Simulation summary

crystal & symmetry & theory & formation energy referenced to the I4/mmm phases of Fr$_2$NiH$_4$ and Fr$_2$NiF$_4$ [meV atom⁻¹] \\
\hline
Fr$_2$NiH$_2$F$_2$ & Fmmm, no. 69 & HSE & 24.65 \\